formula & system & functional & remark & initial-state contribution to the O 1s binding energy shift from the average over O atoms in the defect-free film [eV] & initial-state contribution to the O 1s binding energy shift, referenced to the same atom with no defect present [eV] \\
\hline
low-density a-InGaZnO₄ (ρ = 5.24 g/cm³) & O atom (bonded to 1 Ga and 3 Zn; 3.45 Å from the defect) at an O vacancy (charge +2; the missing O was bonded to 1 Ga and 2 Zn; nearest metals Zn at 1.9 Å, Zn at 2.0 Å, Ga at 2.2 Å, Zn at 3.3 Å and Ga at 3.5 Å) & DFT-r2SCAN & not checked against measurements; a learned potential made the glass; without the cell's charged background, about 0.2 eV higher per unit of positive charge; with the core hole its sign may differ & 0.39 & 0.11 \\
amorphous In-Ga-Zn-O (In:Ga:Zn = 4:2:3) & O atom (bonded to 1 In and 3 Zn; 3.99 Å from the defect) at interstitial H (charge +1; as a hydroxyl; nearest metals Ga at 2.3 Å, Zn at 2.4 Å, Ga at 2.8 Å, In at 3.1 Å and Zn at 3.2 Å) & DFT-r2SCAN & not checked against measurements; a learned potential made the glass; without the cell's charged background, about 0.2 eV higher per unit of positive charge; with the core hole its sign may differ & -0.29 & -0.02 \\
amorphous In-Ga oxide (In:Ga = 1:2) & O atom (bonded to 2 In and 2 Ga; to 1 In and 2 Ga without the defect; 2.93 Å from the defect) at an O vacancy (charge +2; the missing O was bonded to 1 In and 2 Ga; nearest metals Ga at 1.8 Å, Ga at 2.2 Å, In at 2.7 Å, Ga at 3.5 Å and Ga at 3.5 Å) & DFT-r2SCAN & not checked against measurements; a learned potential made the glass; includes a lasting rearrangement of the glass; without the cell's charged background, about 0.2 eV higher per unit of positive charge; with the core hole its sign may differ & 0.57 & -0.06 \\
amorphous In-Ga-Zn-O (In:Ga:Zn = 2:1:3) & O atom (bonded to 3 In and 1 Zn; to 2 In and 2 Zn without the defect; 3.20 Å from the defect) at interstitial H (charge +1; as a hydroxyl; nearest metals Zn at 2.4 Å, Zn at 2.4 Å, In at 2.7 Å, In at 2.8 Å and In at 2.8 Å) & DFT-r2SCAN & not checked against measurements; a learned potential made the glass; without the cell's charged background, about 0.2 eV higher per unit of positive charge; with the core hole its sign may differ & -0.55 & -0.19 \\
amorphous In-Ga oxide (In:Ga = 2:1) & O atom (bonded to 2 In and 2 Ga; to 1 In and 2 Ga without the defect; 2.85 Å from the defect) at an O vacancy holding one H (charge -1; as H on metal; the missing O was bonded to 2 In and 1 Ga; nearest metals In at 1.4 Å, In at 1.9 Å, Ga at 2.2 Å, In at 3.4 Å and In at 3.4 Å) & DFT-r2SCAN & not checked against measurements; a learned potential made the glass; metals trap two of the electrons, and in HSE06 such forms are almost never as stable as charge +1; without the cell's charged background, about 0.2 eV higher per unit of positive charge; with the core hole its sign may differ & -0.30 & 0.27 \\
amorphous In-Ga-Zn-O (In:Ga:Zn = 2:1:2) & O atom (neighbours Zn at 1.98 Å (which has 4 O), Zn at 2.00 Å (4 O), In at 2.09 Å (5 O), Zn at 2.16 Å (5 O); 2.48 Å from the defect) at interstitial H (charge -1; as H on metal; nearest metals Zn at 1.5 Å, Zn at 1.9 Å, Zn at 2.3 Å, In at 2.7 Å and Zn at 3.3 Å) & DFT-r2SCAN & not checked against measurements; a learned potential made the glass; usually not the lowest form at this charge; includes a lasting rearrangement of the glass; without the cell's charged background, about 0.2 eV higher per unit of positive charge; with the core hole its sign may differ & -0.44 & -0.87 \\
amorphous In-Ga-Zn-O (In:Ga:Zn = 1:3:2) & O atom (bonded to 1 In, 1 Ga and 1 Zn; 3.87 Å from the defect) at interstitial H (charge -1; as H on metal; nearest metals In at 1.8 Å, Zn at 2.0 Å, In at 2.8 Å, Ga at 2.9 Å and Zn at 3.2 Å) & DFT-r2SCAN & not checked against measurements; a learned potential made the glass; usually not the lowest form at this charge; without the cell's charged background, about 0.2 eV higher per unit of positive charge; with the core hole its sign may differ & -0.04 & 0.02 \\
amorphous In-Ga-Zn-O (In:Ga:Zn = 3:1:2) & O atom (neighbours In at 2.12 Å (which has 4 O), In at 2.17 Å (5 O), Zn at 2.18 Å (4 O), In at 2.22 Å (5 O); 2.54 Å from the defect) at interstitial H (charge -1; as H on metal; nearest metals Zn at 1.8 Å, In at 1.8 Å, Ga at 2.3 Å, Zn at 2.6 Å and In at 3.5 Å) & DFT-r2SCAN & not checked against measurements; a learned potential made the glass; usually not the lowest form at this charge; without the cell's charged background, about 0.2 eV higher per unit of positive charge; with the core hole its sign may differ & -0.08 & -0.69 \\